Within TASK, interstitial H near the interface of Al2O3 on cation-terminated In0.5Ga0.5As(001) (4.4 Å into the amorphous Al2O3 from interface 1, the upper cation-terminated (001) face of In0.5Ga0.5As against Al2O3, bonded to 1 O at charge +1, bonded to 1 Al at charge -1) (remark: one site in one model; shallow levels aren't counted; its depth differs with its charge) is found to have a stable charge from the valence band maximum to the conduction band minimum of In0.5Ga0.5As of 1 e.